DFT results

r2SCAN ΔSCF on r2SCAN+rVV10 geometries gives a C atom (bonded to 3 H and C; one of 2 alike) of intact adsorbed HNEt2 on bare Mo(110) (coverage 0.89 per nm²) (remark: its lab check passed, but had no case like this) a C 1s core-level binding energy relative to EF (calibrated against one experimental peak) of 285.06 eV.

r2SCAN on HSE06 geometries predicts that a Mn dopant on a B site in zinc-blende BN (charge +1, spin 1/2, about D2d symmetry, nucleus: Mn with 4 N at 1.75 Å, part of the defect and with the most spin) (remark: transition-metal guests' couplings missed their lab check; the orbital term is left out, and may be large) has an isotropic hyperfine constant a of ⁵⁵Mn of -32.9 MHz and an axial hyperfine constant b(⁵⁵Mn) (A∥ = A_iso + 2b) of 133 MHz.

RPBE//rev-vdW-DF2 gives the reaction Rh(CH2CHCH2)(CO)2* → Rh(CH2CHCH2)(CO)* + CO* on Al/Rh-terminated RhAl(110) precovered with 4.0 Al(CH3) per nm² (1.01 nm² cell) a reverse reaction barrier with respect to separately adsorbed products of 1.19 eV, an apparent activation energy relative to the gas-phase reactant of -0.37 eV and a coverage-induced shift of the transition-state energy from its clean-surface value, both relative to the gas phase of 0.90 eV.

transition-state theory with Eckart tunneling on PW6B95-D3(BJ)//ωB97X-D3(BJ) predicts that the gas-phase insertion reaction of SiF2 with RhH(CO)4 giving Rh(SiHF2)(CO)4 (remark: the same calculation in ωB97M-V missed its lab check on rates; may be far slower at low pressure) has a log₁₀ of the rate coefficient in cm³ molecule⁻¹ s⁻¹ at 100 °C in the high-pressure limit of -25.8, a log₁₀ of the rate coefficient in cm³ molecule⁻¹ s⁻¹ at 200 °C in the high-pressure limit of -23.4, a log₁₀ of the rate coefficient in cm³ molecule⁻¹ s⁻¹ at 300 °C in the high-pressure limit of -21.9 and a log₁₀ of the rate coefficient in cm³ molecule⁻¹ s⁻¹ at 400 °C in the high-pressure limit of -20.8.